First-principles data

At the PBE0 level, PbSi2N4 in I-42d shows a theoretical direct band gap of 2.961 eV.
According to HSE06@PBE, a free-standing 2D crystal of aluminium monosulfide has a theoretical direct band gap of 3.840 eV.
At the HSE06@PBE level, rock-salt NaCl shows a theoretical direct band gap of 6.297 eV. As measured, it has a band gap of 9.0 eV.
According to HSEsol, TiGeO4 in P21/c (on the lattice of SnGeO4) has a theoretical direct band gap of 2.822 eV.